According to r2SCAN with semicore states, an O atom (bonded to 1 In, 2 Ga and 1 Zn at 1.88 to 2.32 Å) in amorphous In-Ga-Zn-O (In:Ga:Zn = 2:2:1) (defect-free, quenched sample 5) (remark: such values missed their lab check; a learned potential made the glass) has an oxygen-17 quadrupolar coupling C_Q of 2.67 MHz. At the DFT-r2SCAN level, an O atom (neighbours Ga at 1.84 Å (which has 4 O), In at 2.08 Å (5 O), In at 2.13 Å (5 O); 2.16 Å from the defect) at an O vacancy (charge +2; the missing O was bonded to 4 In; nearest metals In at 2.3 Å, In at 2.3 Å, In at 2.5 Å, In at 3.0 Å and In at 3.2 Å) in amorphous In-Ga-O with In:Ga = 3:1 (remark: such values missed their lab check; a learned potential made the glass; includes a lasting rearrangement of the glass) shows an oxygen-17 quadrupolar coupling C_Q of 5.99 MHz and an EFG tensor asymmetry of 0.16. At the HSE06 on r2SCAN geometries level, an O atom (bonded to 2 In and 3 Zn; to 2 In and 2 Zn without the defect; 2.42 Å from the defect) at an O vacancy (charge +2; the missing O was bonded to 1 In, 1 Ga and 2 Zn; nearest metals Zn at 1.8 Å, Zn at 1.8 Å, Ga at 2.7 Å, In at 3.0 Å and Zn at 3.0 Å) in InGaZnO4 quenched into the amorphous state at 3 K ps⁻¹ (remark: such values missed their lab check; a learned potential made the glass; includes a lasting rearrangement of the glass) shows an oxygen-17 quadrupolar coupling C_Q of 3.46 MHz. According to LAK on r2SCAN geometries, an O atom (bonded to 3 Ga at 1.83 to 2.02 Å) in a-Ga2O3 (defect-free, quenched sample 2) (remark: such values missed their lab check; a learned potential made the glass) has an oxygen-17 quadrupolar coupling C_Q of 5.36 MHz. According to DFT-r2SCAN, an O atom (bonded to 1 Ga and 3 Zn at 1.85 to 2.08 Å) in amorphous Ga-Zn-O with Ga:Zn = 5:1 (defect-free, quenched sample 1) (remark: such values missed their lab check; a learned potential made the glass) has an oxygen-17 quadrupolar coupling C_Q of 2.82 MHz and an EFG tensor asymmetry of 0.76. According to LAK on r2SCAN geometries, an O atom (bonded to 1 In and 2 Zn; 2.91 Å from the defect) at interstitial H (charge -1; as H on metal; nearest metals Zn at 1.7 Å, Zn at 2.1 Å, Ga at 2.5 Å, In at 3.2 Å and Zn at 3.4 Å) in amorphous In-Ga-Zn oxide (In:Ga:Zn = 1:3:2) (remark: such values missed their lab check; a learned potential made the glass; usually not the lowest form at this charge) has an oxygen-17 quadrupolar coupling C_Q of 5.00 MHz. At the HSE06 on r2SCAN geometries level, an O atom (bonded to 2 Ga and 1 Zn; 2.81 Å from the defect) at an O vacancy holding one H (charge -1; as H on metal; the missing O was bonded to 3 Ga; nearest metals Ga at 1.8 Å, Ga at 2.4 Å, Ga at 2.5 Å, Ga at 2.6 Å and Zn at 3.0 Å) in amorphous Ga-Zn oxide (Ga:Zn = 2:1) (remark: such values missed their lab check; a learned potential made the glass; metals trap two of the electrons, and in HSE06 such forms are almost never as stable as charge +1) shows an oxygen-17 quadrupolar coupling C_Q of 5.67 MHz. According to DFT-r2SCAN, an O atom (bonded to 4 Zn; 3.34 Å from the defect) (the higher in coupling of 2 such) at an O vacancy (charge 0; the missing O was bonded to 1 In and 3 Zn; nearest metals Zn at 1.7 Å, Zn at 1.8 Å, In at 2.0 Å, Zn at 2.4 Å and In at 3.3 Å) in amorphous In-Zn-O with In:Zn = 1:3 (remark: such values missed their lab check; a learned potential made the glass) has an oxygen-17 quadrupolar coupling C_Q of 2.20 MHz and an EFG tensor asymmetry of 0.59.